DFT results

MgSiO₃ in No. 155, P = 8 GPa by SCAN => calculated smallest direct gap 6.723 eV [experiment: MgSiO3 (enstatite, Pbca) at ambient pressure: band gap 8.8 eV (300 K, normal-incidence specular reflectance)]
Ta₃AlC₂ MAX phase by r2SCAN meta-GGA => lowest optical phonon at the zone centre (negative if imaginary) 50.18 cm⁻¹
KCdF₂Br in No. 123 by r2SCAN meta-GGA => formation energy -2.2 eV/atom
TiTa₅C₆ in No. 164 by PET-OMat-S (machine-learned potential) (remark: without LO-TO splitting) => highest zone-center phonon 667 cm-1
SrCa₂F₆ in No. 162 by HSE06 hybrid DFT => lowest optical phonon at the zone centre (negative if imaginary) 86.38 cm⁻¹
YV₂Sn₂ in No. 139 by SevenNet-0 (machine-learned potential) (remark: without LO-TO splitting) => highest zone-center phonon 219 cm-1
Ba₂AuBi in No. 225, same cell size and shape as Ba₂AuSb by TASK => calculated band gap 1.3 eV
CsInRuH₆ in No. 149 by DFT-LDA => formation energy -0.3 eV/atom
Zn₂SeS in No. 115, superlattice with a 4 + 4 repeat by r2SCAN meta-GGA => volume 21 Å³/atom
La₂OTe₂ in No. 72 by GGA-PBEsol => bulk modulus 63 GPa
MgMoRh₂ in No. 123 by v2-sregTM => density of states within about 0.2 eV of the Fermi level 0.697 states/eV per atom
MoPt2-type VPt₂, (001) in-plane biaxial strain of +2% by GGA-PBEsol => density of states within about 0.2 eV of the Fermi level 0.736 states/eV per atom, mean Fermi velocity 4.386 10⁵ m/s, energy relative to the unstrained cell 17.39 meV/atom, mean in-plane stress, positive in tension 9.418 GPa